Calculated properties

With a mean-field microkinetic model on rev-vdW-DF2 (worse than guessing on published processes), we obtain for thermal ALD of Ru on Ru(0001) from Ru(C6H6)(chd), then O2, then H2 (doses: 10 Pa for 2 s then 100 Pa for 10 s then 100 Pa for 10 s, with 5 s purges, chd: 1,3-cyclohexadiene) (remark: this model missed its lab check; depends on steps whose barriers are unknown; the model has no sink for the precursor's carbon, so any that stays limits growth; no growth of Ru, with solid RuO2 favoured; that may be false, as this functional puts deposition too far uphill) a net Ru GPC at 100 °C of 0.00 atoms/nm².